PbCoRuO6 (P312, No. 149), (11-20) facet, film 5.0 angstroms in thickness by HSEsol (remark: doubtful: this k-mesh is coarse for a metal) => ionisation energy 7.16 eV
Sr2MgZn (P4/mmm), Li substituting for Zn, 10% Li by DFT (r2SCAN) => mean density of states in a window of roughly ±0.4 eV centred on EF 0.778 states/eV per atom
PtSmSi (I41md, No. 109) by HSE12s => magnetic moment 1.77 μB per atom
ordered PbS0.25Te0.625Se0.125 (P2/m, No. 10) by GFN1-xTB (tight binding) => bulk modulus B 101 GPa
ordered Hf0.5Zr0.5In0.5Al0.5 (P4mm, No. 99) by DFT-PBEsol => mean density of states in a window of roughly ±0.4 eV centred on EF 0.669 states/eV per atom
ordered AgAlS0.5Te1.5 (C2, No. 5) by hybrid DFT (HSE06) => mean atomic volume 28.2 Å3/atom
Rh2Pd (P-3m1), (0001) surface, 19.8 Å film by DFT (r2SCAN) => surface formation energy 2.48 J m-2
ZrHfCGe (P-6m2, No. 187), point defect Zr_Ge^{×} (next to 6 Hf), 32-atom supercell by hybrid DFT (HSE06) => mean density of states in a window of roughly ±0.4 eV centred on EF 0.351 states/eV per atom
PdIr4Nb5 (P4/mmm, No. 123), (101) facet, film 11.2 angstroms in thickness by r2SCAN+SOC (remark: doubtful: it includes the strain energy of another functional's geometry) => surface formation energy 2.73 J m-2
IrAgCs2Cl6 (Fm-3m, No. 225) by mBEEF => theoretical E_gap 1.03 eV
GeSbTe (Pnna, No. 52), freestanding sheet, 2-layer by HISS => theoretical E_gap 1.83 eV
Ir2LaGeSi (I4mm, No. 107), point defect V_Ir^{×}, 25-atom supercell by DFT-PBEsol => mean density of states in a window of roughly ±0.4 eV centred on EF 0.435 states/eV per atom
Ga2B3P5 (Cm, No. 8) by DFT-PBEsol => mean atomic volume 14.5 Å3/atom
Hf4C2AsTe (P-6m2, No. 187), (11-20) facet, film 3.4 angstroms in thickness by hybrid DFT (HSE06) (remark: doubtful: it includes the strain energy of another functional's geometry) => surface formation energy 1.42 J m-2
Au4Mn3 (I4/mmm, No. 139) by DFT (r2SCAN) (remark: not the ground state) => C13 89.97 GPa, C33 198.3 GPa, C44 52.20 GPa, largest atomic spin magnetic moment 4.253 Bohr magnetons, Poisson's ratio (Voigt–Reuss–Hill average) 0.389
Mo2CeCSi2 (P4/mmm, No. 123), point defect V_Ce^{×}, 24-atom supercell by rVV10 => mean density of states in a window of roughly ±0.4 eV centred on EF 0.924 states/eV per atom
CaBa2B2Se6 (C2/m, No. 12) by hybrid DFT (HSE06) => theoretical E_gap 2.61 eV
NbZr5Hf2N8 (P2/m, No. 10) by DFT-PBEsol => mean density of states in a window of roughly ±0.4 eV centred on EF 0.323 states/eV per atom
CoAsP (P21/c, No. 14) by DFT (r2SCAN) => formation enthalpy -0.43 eV/atom
Ga3Pd2Ca3Ge (P-62m, No. 189), (10-10) facet, film 6.3 angstroms in thickness by DFT (LDA) => theoretical E_gap 0.00 eV
CsK2YbP2O8 (P-3m1), neutral K vacancy, 28-atom cell by DFT-PBEsol => mean outward NN displacement Δr around the defect 0.020 angstrom, maximum change in position of a host atom 0.100 angstrom
Cs2Sb (Pnma, No. 62), (110) facet, film 8.8 angstroms in thickness by DFT (r2SCAN) => ionisation energy 1.33 eV
AgCo4Nb3 (C2/m, No. 12) by hybrid DFT (HSE06) => theoretical E_gap 0.00 eV
RhTeBr, point defect O_Br in a sheet, 1 in every 12 substituted by hybrid DFT (HSE06) => EA 4.62 eV